Simulation summary

1. intermetallic Au4CoCuSn2 in #107: DFT (PBEsol) (remark: doubtful: the cell and its end members may not have kept one structure) ΔE_mix vs. P4mm Au2CuSn and P4mm Au2CoSn 21.48 meV/atom